First-principles data

At the r2SCAN+rVV10 level, a gain peak (mostly the O-H stretch of hydrogen-bonded OH bonded to two Zr; the higher in wavenumber of 2 such) in the infrared difference spectrum (after less before, reacting groups only, field normal to the surface, 20 cm-1 line width) of the step O-H* + SiMe3(NMe2) → O-SiMe3* + HNMe2 on hydroxylated monoclinic ZrO2(001) (bridging OH density 7.5 nm⁻²) (supercell cross-section 1.1 nm²) (remark: such values missed their lab check in r2SCAN+rVV10; the product may have lower forms) shows a harmonic frequency of 3420 cm-1.
According to DFT (PBEsol), the band of the O-H stretch of weakly hydrogen-bonded OH bonded to Si (the lower in wavenumber of 2 such; one mode per cell) at the reacting site before the step O-H* + Hf(MeCp)2Me(OMe) → O-Hf(MeCp)2Me* + MeOH on Q³ α-cristobalite SiO2(101) surface (4.9 SiOH nm⁻²) (supercell cross-section 1.6 nm²) (remark: such values missed their lab check in r2SCAN+rVV10) has a harmonic frequency of 3493 cm-1.
According to DFT (PBEsol), the band of the C-H stretch of CH3 bonded to Si (the higher in wavenumber of 2 such; one mode per cell) at the reacting site after the step SiMe3Cl → SiMe3* + Cl* on clean α-Al2O3(0001) surface (supercell cross-section 1.4 nm²) (remark: such values missed their lab check in r2SCAN+rVV10; other bonds also changed, which the equation doesn't show; the product may have lower forms) has a harmonic frequency of 2966 cm-1.
According to rev-vdW-DF2, the band of the Ir-H stretch of IrH bonded to 9 Ir (one mode per cell) at the reacting site before the step Cl* + H* → HCl (earlier: HCl dissociates at a bond to H) on bare Ir(111) surface (supercell cross-section 1.0 nm²) (remark: such values missed their lab check in r2SCAN+rVV10) has a harmonic frequency of 2129 cm-1.
At the rev-vdW-DF2 level, the band of the O-H stretch of OH bonded to Ga and In (one mode per cell) at the reacting site after the step O-HfCl3* + H2O → O-HfCl2(OH)* + HCl (earlier: HfCl4 binds at O-H and loses Cl as HCl) on amorphous InGaZnO4 with 6.9 OH/nm² (supercell cross-section 1.2 nm²) (remark: such values missed their lab check in r2SCAN+rVV10; one small patch, and a learned potential made the glass; other bonds also changed, which the equation doesn't show; the product may have lower forms) shows a harmonic frequency of 3596 cm-1.
At the PBEsol at r2SCAN's lattice level, C on Si's site next to vanadium (V, which isn't a vacancy) on Si's site in 4H-SiC in P63mc (4H polytype, charge +1, Cs symmetry, local vibrational mode: the 3rd highest of 6 found about its light atoms, in a phonon gap) (remark: its lab check passed, but had no case like this; the defect has a further local mode, which wasn't calculated) shows a harmonic vibrational frequency of 713 cm-1.
According to rev-vdW-DF2, the band of the Si-H stretch of SiH3 bonded to Si (the higher in wavenumber of 2 such; one mode per cell) at the reacting site after the step SiH3CH3(g) → SiH3* + CH3* (at two bonded surface atoms (bare Si and bare Si)) on otherwise H-covered Si(110) (1.3 nm² cell) (remark: the product may have lower forms) has a harmonic frequency of 2175 cm-1.
According to rev-vdW-DF2, the band of the antisymmetric deformation of CH3 bonded to Si (mixed with the antisymmetric deformation of CH3 bonded to N; 7 modes per cell) at the reacting site after the step SiMe3(NMe2) → SiMe3* + NMe2* on bare InAs(110) (1.6 nm² cell) (remark: the product may have lower forms) has an ω_harm (intensity-weighted mean) of 1394 cm-1.